We ran r2SCAN on Ga₂Zn₃Mg₈ in Cmmm, orthorhombic and found that its density of states at the Fermi level is 0.35 per eV per atom.
We ran r2SCAN on Al₄GaIrY in P4/mmm, tetragonal and found that its density of states at the Fermi level is 0.22 per eV per atom.
When Ir₄Mg₄La₃ in Immm, orthorhombic is calculated with r2SCAN, the density of states at the Fermi level is 0.39 per eV per atom.
We ran r2SCAN on Pt₉HfMg₂ in P4/mmm, tetragonal and found that its density of states at the Fermi level is 0.73 per eV per atom.
When SnPt₂LaSb in P4/nmm, tetragonal is calculated with r2SCAN, the density of states at the Fermi level is 0.37 per eV per atom.
We ran r2SCAN on Sn₂AuP in R3̄m, rhombohedral and found that its density of states at the Fermi level is 0.30 per eV per atom.
We ran r2SCAN on La4ZnGaN in Cmcm and found that its density of states at the Fermi level is 0.23 per eV per atom.
When GaTi₈Ge₂ in C2/m, monoclinic is calculated with r2SCAN, the density of states at the Fermi level is 0.54 per eV per atom.
We ran r2SCAN on La2Mg16Bi in R3m and found that its density of states at the Fermi level is 0.41 per eV per atom.
We ran r2SCAN on AlEr₂ in Pnma, orthorhombic and found that its density of states at the Fermi level is 0.71 per eV per atom.
We ran r2SCAN on LaMg2SnSi in I4mm and found that its density of states at the Fermi level is 0.49 per eV per atom.
When Ag₅Y₃ in P6̄2m, hexagonal is calculated with r2SCAN, the density of states at the Fermi level is 0.58 per eV per atom.